First-principles data

Q: What does HSE06 + spin-orbit coupling give for Cd2Sn2SbP3 [#5]?
A: The undoped Seebeck coefficient (best conducting, 600 K) is -435 μV/K, the undoped Seebeck coefficient (best conducting, 900 K) is -279 μV/K, the undoped Seebeck coefficient (second, 600 K) is -468 μV/K, the undoped Seebeck coefficient (second, 900 K) is -301 μV/K, the undoped Seebeck coefficient (third, 600 K) is -491 μV/K and the undoped Seebeck coefficient (third, 900 K) is -313 μV/K.

Q: What does r²SCAN+rVV10 give for Cu2Al2Te3Se [#5]?
A: The mean on site force constant (Cu) is 66 N/m, the mean on site force constant (Al) is 144 N/m, the mean on site force constant (Te) is 139 N/m and the mean on site force constant (Se) is 138 N/m.

Q: What does HSE06 + spin-orbit coupling give for electrons in BaBAsO5 [#152]?
A: The highest power factor over relaxation time (300 K) is 3.0 ×10¹⁰ W/(m K² s), the highest power factor over relaxation time (600 K) is 8.0 ×10¹⁰ W/(m K² s) and the highest power factor over relaxation time (900 K) is 14 ×10¹⁰ W/(m K² s).

Q: What does r²SCAN+rVV10 give for KLaTe2 [#166]?
A: The rms displacement along one axis at 298 K (K) is 0.144 Å, the rms displacement along one axis at 298 K (La) is 0.109 Å and the rms displacement along one axis at 298 K (Te) is 0.114 Å.